Computed values

Crystal, Space group, Case, Theory, Remark, Result
abstraction saddle point of the gas-phase reaction ZrF₄ + GeH₃ → ZrF₃ + GeH₃F, -, doublet path, ωB97X-D3(BJ), -, Zr-F distance (breaking bond) 2.24 Å; Zr-F Mayer bond order (breaking bond) 0.27; Ge-F distance (forming bond) 1.84 Å; Ge-F Mayer bond order (forming bond) 0.62
C-type yttrium(III) oxide, -, "Si_Y-Oᵢ associate, in its lowest form at each charge", DFT-HSE06, not checked against measurements, transition level above the valence band top at a hydrostatic volume change of -1.5% (+1/-1) 1.859 eV; transition level above the valence band top at a hydrostatic volume change of +1.5% (+1/-1) 1.760 eV; transition level above the valence band top at -2% biaxial strain in the (001) plane in the most favourable orientation (+1/-1) 1.851 eV; transition level above the valence band top at +2% biaxial strain in the (001) plane in the most favourable orientation (+1/-1) 1.684 eV; transition level above the valence band top at -1% strain under uniaxial stress along [110] in the most favourable orientation (+1/-1) 1.795 eV; transition level above the valence band top at +1% strain under uniaxial stress along [110] in the most favourable orientation (+1/-1) 1.766 eV
α-cristobalite SiO₂(101) surface with 4.9 single silanol groups per nm², -, "band of the Si-O stretch of OH bonded to Si (mixed with the bend of OH bonded to Si; motion of the slab's own bonds; 5 modes per cell) at the reacting site after the step Ta-O-H* + HfCl4 → Ta-O-HfCl3* + HCl (earlier: TaCl5 binds at O-H and loses Cl as HCl, then H2O replaces the grafted group's Cl with OH, releasing HCl (four times)), 1.6 nm² cell", r2SCAN+rVV10, such values missed their lab check in r2SCAN+rVV10; the product may have lower forms, harmonic wavenumber (intensity-weighted mean) 934 cm-1; harmonic wavenumber with D in place of H 923 cm-1
carbon, Fd3̄m, "Al_C-Hᵢ associate, net spin 0 μB at charge 0 and 1 μB at charge -1", DFT-r2SCAN, the pair isn't bound at some charges; one vibration describes it poorly; such values missed their lab check, "Huang Rhys factor (charge 0, from the geometry of charge -1) 12; effective phonon energy (charge 0, along the 0/-1 configuration coordinate) 132 meV; effective phonon energy (charge -1, along the 0/-1 configuration coordinate) 109 meV; emission width at 0 K (hole capture at charge -1) 0.19 eV"